Calculated properties

[DFT (PBE)] PdCuSn2 (space group Pmma): formation enthalpy = -0.25 eV atom⁻¹